Calculated properties

a Ge dangling bond (backed by two Si and one Ge) near the interface of SiO2 on relaxed Si0.5Ge0.5(001), 0.5 Å into the Si0.5Ge0.5 from interface 2, total charge 0, reaction: Ge-H + HCl → Ge-Cl + H2 by HISS (remark: one path at one site in one model; the start differs between HSE06 and r2SCAN; not checked against measurements) → barrier for the forward reaction 1.54 eV, energy of the final state relative to the initial state 0.32 eV
atomic I adsorbed on Ru(0001) precovered with 1.9 chd per nm², 1.59 nm² cell, chd: 1,3-cyclohexadiene by rev-vdW-DF2 → Bader net charge Q_ads -0.21 e, adsorption-induced work function change 0.27 eV, top harmonic vibrational frequency of the adsorbed species 121 cm^-1
OH-terminated α-cristobalite SiO2(101) with 4.9 single Si-OH groups per nm², band of the torsion of OH bonded to Hf (one mode per cell) at the reacting site before the step Hf-O-H* + InMe3 → Hf-O-InMe2* + CH4 (earlier: HfCl4 binds at O-H and loses Cl as HCl, then H2O replaces the grafted group's Cl with OH, releasing HCl (three times)), cell area 1.6 nm² by rev-vdW-DF2 (remark: such values missed their lab check in r2SCAN+rVV10; less sure, as it couples to atoms that were held) → harmonic frequency 419 cm^-1
N vacancy in the near-interface region of Si3N4 on polar-face GaN, 0.8 Å into GaN from interface 2, N-face GaN (000-1) / Si3N4, mixed 3 Ga, 1 Si coordination by HSE06 (remark: one site in one model; a metastable level; not converged with the cell's size; this method missed its lab check; includes rebonding) → vertical charge transition level above the GaN VBM (charge 0 → -1) 3.65 eV, reorganisation energy released in charge state -1 after vertical charge transition from 0 1.69 eV, ΔQ = (Σ mi ΔR_i²)^½ between charge states 0 and -1 16.0 amu^½ Å
a-HfO2 functionalized with OH at 6.7 groups/nm², surface Hf atom (bonded to 6 O, and to Cl of the adsorbate; 1.4 Å below the adsorbate-free surface's top heavy atom) beside intact adsorbed NbCl5, θ = 0.84 nm⁻² by PBEsol ΔSCF on r2SCAN+rVV10 geometries (remark: its lab check passed, but had no case like this; one small patch, and a learned potential made the glass; its calibration, in a metal, may not carry over; a bond of the surface opens; less sure for a transition metal in a compound) → Hf 4f7/2 binding energy (referenced to the vacuum level of the adsorbate-free surface, calibrated to one measured line) 20.85 eV
antipolar orthorhombic (Pbca) HfO2 with Nd on 6.25% of the cation sites and compensating vacancies on 1.56% of the O sites, clamped to the polar phase's (111) plane at +2% biaxial strain, in its own lowest orientation, one quasi-random Hf30Nd2O63 cell by r2SCAN (remark: not checked against measurements) → total energy difference with respect to the Pca2_1 ferroelectric film -14.8 meV per formula unit
In-Ga-Zn oxide (amorphous, 2:1:3 metal atomic ratio), O atom (neighbours Ga at 1.84 Å (which has 4 O), Zn at 2.00 Å (4 O), In at 2.14 Å (6 O), In at 2.36 Å (6 O)), non-defective cell, melt-quench realization 5, spectrum broadened by 1 eV, photon energies calibrated using the experimental ZnO peak by r2SCAN with a full core hole (remark: not checked against measurements; a learned potential made the glass) → σ_peak (O K-edge absorption, 1st of 3 peaks) 1.13 Mb, X-ray absorption cross-section σ at the 2nd of 3 O K-edge peaks 0.81 Mb, O K-edge absorption cross section at the 3rd of 3 peaks 0.64 Mb
surface-hydroxylated (0001) α-Al2O3 (areal density of bridging OH = 15.3 nm⁻²), O atom (in C6H14AlO2; bonded to C and Al; accepting an H bond from O; one of 2 alike) of the adsorbed product of the step O-H* + Al(OiPr)3 → O-Al(OiPr)2* + iPrOH, θ = 0.73 nm⁻² by r2SCAN+rVV10 (remark: the product may have lower forms) → r(O-C) 1.40 Å, r(O-Al) 1.80 Å, H-bond distance as acceptor, measured to the H on the donor O 1.77 Å, vertical position with respect to the top non-H surface atom prior to adsorption 2.1 Å
rutile titanium dioxide in #136, Ga_Ti–Ga_Ti center, charge -1, spin 1/2, about C2 symmetry, nucleus: O with 3 Ti at 1.94 to 2.00 Å, 2.74 Å from the atom with the most spin, mean of 4 alike by HSE06 (remark: this charge is never the stable one) → PAW-sphere p spin population of the atom 0.016 electrons
beta-silicon nitride, H_i–V_N center, N site with Si coordination number 3 and average bond distance 1.73 Å, supercell moment 0 μB for charge 0, 1 μB for charge -1, metastable atomic arrangement for charge -1 by HSE06 + one-dimensional multiphonon theory (remark: one charge is never the lowest (negative U); from an extrapolated curve; such values missed their lab check badly, and real capture can be far faster) → direct non-radiative multiphonon capture cross-section for electrons at 300 K, defect initially in charge state 0 4.8e-16 cm², direct non-radiative multiphonon capture cross-section for electrons at 150 K, defect initially in charge state 0 6.6e-16 cm², direct non-radiative multiphonon capture cross-section for electrons at 450 K, defect initially in charge state 0 4e-16 cm², electron capture coefficient Cn at 300 K by direct multiphonon capture, initial charge state 0 6.7e-09 cm³/s, thermal activation energy of σn near 300 K, electron capture at q = 0 -0.01 eV
a-InGaZnO4 functionalized with OH at 6.9 groups/nm², O atom (in C5H8InO3; bonded to H and In, and to In of the surface; donating an H bond to O) of the adsorbed product of the step O-In(acac)2* + H2O → O-In(OH)(acac)* + Hacac (earlier: In(acac)3 binds at O-H and loses acac as Hacac), θ = 0.86 nm⁻² by PBEsol ΔSCF on r2SCAN+rVV10 geometries (remark: not checked against measurements; one small patch, and a learned potential made the glass; the surface is metastable, as it has a lower form; the product may have lower forms) → O 1s binding energy shift relative to O bonded to 2 H in gas-phase H2O -4.36 eV
In-Ga-Zn oxide (amorphous, 2:1:2 metal atomic ratio), O atom (bonded to 2 In and 1 Ga; 3.77 Å from the defect) at interstitial H (charge +1; as a hydroxyl; nearest metals In at 2.5 Å, In at 2.5 Å, In at 2.7 Å, Zn at 3.0 Å and In at 3.3 Å) by LAK on r2SCAN geometries (remark: such values missed their lab check; a learned potential made the glass) → C_Q(¹⁷O) 4.33 MHz
amorphous ternary oxide containing indium and gallium in a mole ratio of 1 to 1, O atom (bonded to 3 In and 1 Ga; 3.02 Å from the defect) at an O vacancy holding one H (charge -1; as H on metal; the missing O was bonded to 1 In and 3 Ga; nearest metals In at 1.5 Å, Ga at 1.7 Å, Ga at 2.1 Å, Ga at 2.7 Å and Ga at 3.0 Å) by LAK on r2SCAN geometries (remark: such values missed their lab check; a learned potential made the glass; metals trap two of the electrons, and in HSE06 such forms are almost never as stable as charge +1; includes a lasting rearrangement of the glass) → C_Q(¹⁷O) 4.32 MHz
hydroxyl-covered wurtzite-type ZnO(0001) bearing 5.6 bridge-bonded OH groups per square nanometer, O atom (in HO2; bonded to H and O, and to Zn of the surface; donating an H bond to O) of the adsorbed product of the step OH* + H2O2 → OOH* + H2O, θ = 0.92 nm⁻² by r2SCAN+rVV10 (remark: the slab has an unscreened polarization field; the product may have lower forms) → r(O-H) 1.04 Å, oxygen–oxygen bond length 1.48 Å, oxygen–zinc bond distance to the surface 2.04 Å, H···O distance as donor D in D–H···O 1.49 Å, vertical position with respect to the top non-H surface atom prior to adsorption 0.5 Å
reaction Rh(CH2CHCHCH2)(Cp)* → Rh(CH2CHCCH2)(Cp)* + H* on Rh(111) precovered with 1.9 (Cp) per nm², surface cell area 1.57 nm² by harmonic transition-state theory on optB88-vdW//rev-vdW-DF2 (remark: the same calculation in rev-vdW-DF2 missed its lab check on clean surfaces' barriers; DFT didn't follow the whole path; may be too fast, as any rise to the separated fragments isn't counted) → log10 of the unblocked reaction probability per gas-surface encounter at 300 °C (no blocking by the layer) 0.0
amorphous ternary oxide containing indium and zinc in a mole ratio of 1 to 1, Zn atom (bonded to 4 O at 1.87 to 2.11 Å), defect-free, melt-quenched sample 5 by r2SCAN (remark: such values missed their lab check; a learned potential made the glass) → QCC C_Q for Zn-67 31.1 MHz, asymmetry ηQ of the quadrupole coupling tensor 0.48
gaseous GaMe(iPr), name: isopropyl(methyl)gallium by binary-encounter-Bethe (BEB) theory on G0W0 levels//ωB97X-D3(BJ) (remark: not checked against measurements) → kiz (Maxwellian, Te = 2 eV) 8.4e-16 m³/s, kiz (Maxwellian, Te = 3 eV) 4.9e-15 m³/s, kiz (Maxwellian, Te = 5 eV) 2.6e-14 m³/s, kiz (Maxwellian, Te = 10 eV) 1.2e-13 m³/s
the gas-phase dissociative ionization e⁻ + CoF(iPr-amd) → CoF + iPr-amd⁺ (rearranged) + 2 e⁻, iPr-amd: N,N'-diisopropylacetamidinato by PBE0-D3(BJ)//ωB97X-D3(BJ) (remark: not checked against measurements; a ground state's spin is unsure) → thermochemical threshold at 0 K 9.63 eV
gallium nitride, Ge_Ga–As_N center, charge +1, atom: Ge with 3 N at 1.88 Å and 1 As at 2.24 Å, part of the defect by HSE06 ΔSCF on r2SCAN geometries (remark: such values missed their lab check) → Ge 2p core-level binding energy shift relative to substitutional Ge on the Ga site in charge state +1 -0.37 eV
clean Ir(111) single-crystal surface, ordered monolayer of the alkyne C20H38 (R-C≡CH → RCC* + ½ H2, R = octadecyl), molecules packed at 3.93 per nm², 1 to a cell by r2SCAN+rVV10 on rev-vdW-DF2 geometries (remark: this kind of calculation missed its lab check; such changes were mostly too negative) → work function difference (coated minus uncoated) -1.88 eV
2H-MoSe2 (P63/mmc) with Mn on 4.17% of the Mo sites (6.7×10²⁰ cm⁻³), bulk layered crystal, periodic array of neutral dopants, at the undoped r2SCAN+rVV10 lattice, site symmetry mm2, no spin-orbit coupling by r2SCAN on r2SCAN+rVV10 geometries (remark: not checked against measurements; another form is close in energy, and other methods may prefer it; one dopant per cell can't show mixed charge states) → host-band free-carrier count per dopant 0.00
Ga-site vacancy with 3 H atoms added, near the interface of Al2O3 on (0001) GaN, 3.4 Å from the Al2O3/Ga-face GaN(0001) interface (interface 1), on the GaN side by HISS (remark: one site in one model; includes a wider rearrangement of the stack; the same calculation in HSE06 missed its lab check) → (+2/0) charge transition level above the VBM of GaN 0.90 eV
bare InAs(110) facet, reaction TiCl4 → TiCl3* + Cl* (dissociative adsorption), 1.57 nm² surface cell by transition-state theory on HSE06-D3(BJ)//r2SCAN+rVV10 (remark: r2SCAN+rVV10 missed its lab check on barriers) → log10 k_ads→TS (k in s⁻¹) at 100 °C 10.1, log10 k_ads→TS (k in s⁻¹) at 200 °C 10.6, log10 k_ads→TS (k in s⁻¹) at 300 °C 11.0, log10 k_ads→TS (k in s⁻¹) at 400 °C 11.3
hydrogenated amorphous silicon carbonitride (a-SiCN:H, 21 at.% H, Si46N32C26H28 cell), reaction Si-C + H2 → Si-H + H-C of one molecule with one Si-C bond, one representative site: d(Si–C) = 1.96 Å, attacked Si neighbors 3 N + 1 C, leaving C neighbors 4 Si, ∠Si–C–Si = 111°, 122°, 127° from this bond by PBE0-D3(BJ) on r2SCAN+rVV10 geometries (remark: barely checked against measurements; the glass is a bond-switching model; other bonds change too; this glass's gap and easiest reactions may be those of defects; probably about 0.2 eV too low, to judge by coupled cluster on molecules) → ΔE‡ (relative to the separated gas molecule and glass) 2.41 eV, energy barrier relative to the most stable pre-reaction complex at the bond 2.38 eV
CoAl in Pm-3m, cleavage on the (211) plane, cut between atomic planes 1.15 Å apart, with Co and Al outermost on both sides by r2SCAN (remark: not checked against measurements) → work of cleavage into two relaxed (1×1) surfaces 5.79 J/m2
orthorhombic yttrium fluoride in #62, point defect H_F, Wyckoff site 8d, coordinated by 3 Y and 8 F at an average distance of 2.55 Å, chemical potentials fixed at their pure-element values by HSE06 (remark: not checked against measurements) → energy of defect formation with the Fermi level at the gap centre 5.08 eV, stable charge state q at midgap EF 0.00 e, charge-state +2 formation energy (EF at the VB maximum) -4.84 eV, charge-state 0 formation energy (EF at the VB maximum) 5.08 eV, charge-state -2 formation energy (EF at the VB maximum) 24.02 eV, charge-state -3 formation energy (EF at the VB maximum) 33.57 eV
PF3 on the Ni-terminated (100) surface of δ-Ni2Si (axes b < a < c) bearing 8.6 SiCl species per nm², surface cell area 1.05 nm² by r2SCAN+rVV10//rev-vdW-DF2 (remark: the same calculation in rev-vdW-DF2 missed its lab check on clean surfaces; the layer rearranges into a lower form than its reference) → surface binding energy of the adsorbate, Eb (negative if bound) -0.18 eV
orthorhombic dimolybdenum carbide in #60, vacancy-mediated Cr diffusion, replacing molybdenum, paired with a molybdenum vacancy, axes a < c < b, rich limits from the pure elements or spontaneous vacancy formation, competing compounds not considered by r2SCAN (remark: this method missed its lab check; diffusion in real samples may be far faster) → diffusion activation energy at the equilibrium vacancy concentration under Mo-rich conditions 4.98 eV, diffusion activation energy at the equilibrium vacancy concentration under C-rich conditions 4.73 eV
elementary step HCHO* → CH2* + O* on CH2CHCHCH2-covered Mo(110) with 1.8 preadsorbed CH2CHCHCH2 per nm², surface cell area 1.12 nm² by RPBE//rev-vdW-DF2 (remark: the layer has a lower arrangement that the search missed) → forward barrier Ea,fwd, referenced to the adsorbed reactant 0.49 eV, reverse activation energy relative to the separately adsorbed products 1.98 eV, transition-state destabilization relative to the clean surface, both energies referenced to the gas (positive = less stable) 0.05 eV
β-gallium oxide, S_O–S_O center, q = +1, S = 1/2, 3-fold and 3-fold coordinated O sites with mean Ga–O distances of 1.91 and 1.91 Å, approximate Ci symmetry by DD-PBE0 on HSE06 geometries (remark: this charge is never the stable one) → sum of Ga atomic spin populations 0.10 electrons, sum of O atomic spin populations 0.15 electrons, sum of S atomic spin populations 0.74 electrons
gas-phase protolysis Ni(CH2CHCH2)2 + CH3C(O)OH → Ni(CH2CHCH2)(CH3C(O)O) + CH3CHCH2 by transition-state theory with Eckart tunneling on PBE0-D3(BJ)//ωB97X-D3(BJ) (remark: the same calculation in ωB97M-V missed its lab check on rates) → log₁₀ of the second-order rate constant (cm³ molecule⁻¹ s⁻¹) in the infinite-pressure limit at 100 °C -19.4, log₁₀ of the second-order rate constant (cm³ molecule⁻¹ s⁻¹) in the infinite-pressure limit at 200 °C -18.5, log₁₀ of the second-order rate constant (cm³ molecule⁻¹ s⁻¹) in the infinite-pressure limit at 300 °C -17.9, log₁₀ of the second-order rate constant (cm³ molecule⁻¹ s⁻¹) in the infinite-pressure limit at 400 °C -17.4
clean (10-10) face of AlN, neutral As atom on N's site, 1.23 nm² surface cell by RPBE//r2SCAN+rVV10 (remark: r2SCAN+rVV10 missed its lab check; includes a rearrangement of the surface) → 6th-to-3rd-layer segregation energy, negative when segregation is favoured -0.65 eV